r²SCAN gives NbFe₂Ni₈ (C2/m, no. 12) a N(EF) of 0.82 per eV per atom. r²SCAN predicts that FeIr5 (P-62m) has a N(EF) of 1.03 per eV per atom. r²SCAN+rVV10 predicts that Sb₃TeSe₆ (P2₁/m, no. 11) has a N(EF) of 0.085 per eV per atom. r²SCAN+rVV10 gives Ba₂PtIn (Cm, no. 8) a N(EF) of 0.85 per eV per atom. r²SCAN predicts that WPt4Cu (C2/m) has a N(EF) of 0.53 per eV per atom. r²SCAN predicts that Sc₄GeTeSe₂ (P2/m, no. 10) has a N(EF) of 0.40 per eV per atom. r²SCAN predicts that Sc₂ZrIn₃ (P4/mmm, no. 123) has a N(EF) of 0.58 per eV per atom. r²SCAN predicts that Sc₅ZrCo₄ (P4/mmm, no. 123) has a N(EF) of 0.49 per eV per atom. r²SCAN predicts that SrPd₄Au₂ (I4/mmm, no. 139) has a N(EF) of 0.32 per eV per atom. r²SCAN+rVV10 gives Ba2ScTaSe6 (R-3m) a N(EF) of 0.018 per eV per atom. r²SCAN gives Fe2RhSi (F-43m) a N(EF) of 0.37 per eV per atom. r²SCAN predicts that ScPd5Au2 (Pbam) has a N(EF) of 0.27 per eV per atom. r²SCAN gives Cu2Au6Zn (P42/mnm) a N(EF) of 0.32 per eV per atom. r²SCAN gives TiV₃W₄ (Pmmm, no. 47) a N(EF) of 1.03 per eV per atom. r²SCAN gives spinel Ni₃S₄ a N(EF) of 0.41 per eV per atom. r²SCAN predicts that Mg₄InBi (P4/mmm, no. 123) has a N(EF) of 0.077 per eV per atom. r²SCAN predicts that LaMgIn₂ (Cmcm, no. 63) has a N(EF) of 0.52 per eV per atom. r²SCAN predicts that ScZr₄ (Imma, no. 74) has a N(EF) of 0.86 per eV per atom. r²SCAN predicts that TlBa₂Ca₃Cu₄O₁₁ (Pmm2, no. 25) has a N(EF) of 0.14 per eV per atom. r²SCAN predicts that Ir2O2F3 (C2/c) has a N(EF) of 0.34 per eV per atom. r²SCAN predicts that Sr₂Ga₅Ge (Cmcm, no. 63) has a N(EF) of 0.28 per eV per atom. r²SCAN predicts that Sc2CrRu5B2 (P4/mbm) has a N(EF) of 0.61 per eV per atom. r²SCAN+rVV10 gives AgSn₂Sb₃ (Cc, no. 9) a N(EF) of 0.054 per eV per atom. r²SCAN predicts that hexagonal Pd₂Ge (P6̄2m, no. 189) has a N(EF) of 0.21 per eV per atom.